First-principles data

gaseous NI3, name: nitrogen triiodide by binary-encounter-Bethe (BEB) theory on Hartree-Fock orbitals with an ωB97M-V threshold (remark: not checked against measurements) → total EI cross section (70 eV) 16.8 Å², total EI cross section (100 eV) 15.5 Å², total EI cross section (200 eV) 11.4 Å², total EI cross section (500 eV) 6.30 Å², total EI cross section (1000 eV) 3.73 Å²
gaseous CoBr, name: cobalt monobromide by binary-encounter-Bethe (BEB) theory on Hartree-Fock orbitals with an ωB97M-V threshold (remark: not checked against measurements; its ionization threshold is unsure; Hartree-Fock's electronic state may differ from DFT's) → total EI cross section (70 eV) 7.48 Å², total EI cross section (100 eV) 7.07 Å², total EI cross section (200 eV) 5.55 Å², total EI cross section (500 eV) 3.35 Å², total EI cross section (1000 eV) 2.08 Å²
gaseous MoBr5, name: molybdenum pentabromide by binary-encounter-Bethe (BEB) theory on Hartree-Fock orbitals with an ωB97M-V threshold (remark: not checked against measurements; its ionization threshold is unsure; Hartree-Fock's electronic state may differ from DFT's) → total EI cross section (70 eV) 22.7 Å², total EI cross section (100 eV) 21.5 Å², total EI cross section (200 eV) 16.3 Å², total EI cross section (500 eV) 9.27 Å², total EI cross section (1000 eV) 5.54 Å²
gaseous NHtBu, name: tert-butylaminyl radical by binary-encounter-Bethe (BEB) theory on Hartree-Fock orbitals with an ωB97M-V threshold (remark: not checked against measurements; its ionization threshold is unsure) → total EI cross section (70 eV) 12.3 Å², total EI cross section (100 eV) 12.1 Å², total EI cross section (200 eV) 9.72 Å², total EI cross section (500 eV) 5.74 Å², total EI cross section (1000 eV) 3.49 Å²
gaseous NiPr2, name: diisopropylaminyl radical by binary-encounter-Bethe (BEB) theory on Hartree-Fock orbitals with an ωB97M-V threshold (remark: not checked against measurements) → total EI cross section (70 eV) 17.5 Å², total EI cross section (100 eV) 17.2 Å², total EI cross section (200 eV) 13.7 Å², total EI cross section (500 eV) 8.07 Å², total EI cross section (1000 eV) 4.90 Å²
gaseous SiH2(NHtBu)2, name: bis(tert-butylamino)silane (BTBAS) by binary-encounter-Bethe (BEB) theory on Hartree-Fock orbitals with an ωB97M-V threshold (remark: not checked against measurements) → total EI cross section (70 eV) 28.9 Å², total EI cross section (100 eV) 28.2 Å², total EI cross section (200 eV) 22.4 Å², total EI cross section (500 eV) 13.1 Å², total EI cross section (1000 eV) 7.92 Å²
gaseous c-Si6H12, name: cyclohexasilane by binary-encounter-Bethe (BEB) theory on Hartree-Fock orbitals with an ωB97M-V threshold (remark: not checked against measurements) → total EI cross section (70 eV) 23.8 Å², total EI cross section (100 eV) 21.8 Å², total EI cross section (200 eV) 15.9 Å², total EI cross section (500 eV) 8.73 Å², total EI cross section (1000 eV) 5.14 Å²
gaseous W(tBu)Cl5, name: (tert-butyl)pentachlorotungsten by binary-encounter-Bethe (BEB) theory on Hartree-Fock orbitals with an ωB97M-V threshold (remark: not checked against measurements; Hartree-Fock's electronic state may differ from DFT's) → total EI cross section (70 eV) 29.1 Å², total EI cross section (100 eV) 28.2 Å², total EI cross section (200 eV) 22.3 Å², total EI cross section (500 eV) 13.0 Å², total EI cross section (1000 eV) 7.82 Å²
gaseous SiEtF, name: ethylfluorosilicon by binary-encounter-Bethe (BEB) theory on Hartree-Fock orbitals with an ωB97M-V threshold (remark: not checked against measurements) → total EI cross section (70 eV) 9.47 Å², total EI cross section (100 eV) 9.23 Å², total EI cross section (200 eV) 7.37 Å², total EI cross section (500 eV) 4.36 Å², total EI cross section (1000 eV) 2.66 Å²
gaseous WOS, name: oxosulfidotungsten by binary-encounter-Bethe (BEB) theory on Hartree-Fock orbitals with an ωB97M-V threshold (remark: not checked against measurements; Hartree-Fock's electronic state may differ from DFT's; a ground state's spin is unsure; spin-contaminated) → total EI cross section (70 eV) 10.0 Å², total EI cross section (100 eV) 9.58 Å², total EI cross section (200 eV) 7.51 Å², total EI cross section (500 eV) 4.40 Å², total EI cross section (1000 eV) 2.66 Å²
gaseous Se(SiMe3), name: (trimethylsilyl)selenium by binary-encounter-Bethe (BEB) theory on Hartree-Fock orbitals with an ωB97M-V threshold (remark: not checked against measurements) → total EI cross section (70 eV) 15.9 Å², total EI cross section (100 eV) 15.1 Å², total EI cross section (200 eV) 11.5 Å², total EI cross section (500 eV) 6.54 Å², total EI cross section (1000 eV) 3.91 Å²
gaseous ZrHCl2, name: dichlorohydridozirconium by binary-encounter-Bethe (BEB) theory on Hartree-Fock orbitals with an ωB97M-V threshold (remark: not checked against measurements; Hartree-Fock's electronic state may differ from DFT's) → total EI cross section (70 eV) 11.0 Å², total EI cross section (100 eV) 10.5 Å², total EI cross section (200 eV) 8.11 Å², total EI cross section (500 eV) 4.66 Å², total EI cross section (1000 eV) 2.80 Å²